Simulation summary

CNH2 on Al-terminated RuAl(100)
functional: RPBE//rev-vdW-DF2
remark: the same calculation in rev-vdW-DF2 missed its lab check
ΔEf (vs. CH4(g), NH3(g), H2(g)): 2.86 eV

perovskite SrTiO3 with 1 Ti for Sr and 1 Sr vacancy in 8 formula units, lowest arrangement found, stress-free, space group P1
functional: GGA-PBEsol
remark: not checked against measurements; functionals give different space groups
lowest Γ-point optical phonon frequency (39-atom cell, no LO-TO splitting): 74 cm^-1
highest zone-centre optical phonon frequency in the 39-atom cell without LO-TO splitting: 833 cm^-1

Ge(100)-(2×1), with one H on each dimer atom, reaction Ge-H* + SiCl4 → Ge-SiCl3* + HCl (ligand exchange on a hydrogen-ended surface), 1.28 nm² cell
functional: ωB97M-V//r²SCAN+rVV10
remark: not checked against measurements
adsorption energy prior to reaction, negative for binding: -0.44 eV
net reaction energy including product desorption, from separated reactants to separated products: 0.22 eV
energy of reaction from isolated reactants to adsorbed products, before any product desorbs: 0.04 eV
energy cost of desorbing the gaseous product from the surface: 0.18 eV

dissociative electron attachment to gas-phase Cu(PF3) giving Cu⁻ + PF3
functional: CCSD(T)//ωB97X-D3(BJ)
remark: not checked against measurements
thermochemical threshold at 0 K: -0.87 eV

gas-phase reaction between SnCl4 and atomic H yielding SnCl3 and HCl by abstraction
functional: transition-state theory with Eckart tunneling on CCSD(T)//ωB97X-D3(BJ)
remark: this method's rates of abstraction were about tenfold off measurements; its basis overbinds saddles with such heavy atoms, so the barrier is probably too low
log₁₀ of the second-order rate constant (cm³ molecule⁻¹ s⁻¹) in the infinite-pressure limit at 100 °C: -14.8
log₁₀ of the second-order rate constant (cm³ molecule⁻¹ s⁻¹) in the infinite-pressure limit at 200 °C: -13.8
log₁₀ of the second-order rate constant (cm³ molecule⁻¹ s⁻¹) in the infinite-pressure limit at 300 °C: -13.1
log₁₀ of the second-order rate constant (cm³ molecule⁻¹ s⁻¹) in the infinite-pressure limit at 400 °C: -12.6

gas-phase dissociative electron attachment e⁻ + Si(O)Me → SiO⁻ + CH3
functional: ωB97M-V//ωB97X-D3(BJ)
remark: not checked against measurements
thermochemical threshold at 0 K: 0.86 eV

step in which adsorbed CH3C(C)C(C)CH2 and adsorbed O react to give adsorbed CH3C(C)C(C)CH and adsorbed OH on Ru(10-11)
functional: rev-vdW-DF2
remark: this method missed its lab check
transition-state energy relative to the separately adsorbed reactants: 1.81 eV

gas-phase dissociative electron attachment e⁻ + Si(SiMe3)Cl2 → SiCl2⁻ + SiMe3
functional: PBE0-D3(BJ)//ωB97X-D3(BJ)
remark: not checked against measurements
thermochemical threshold at 0 K: 0.64 eV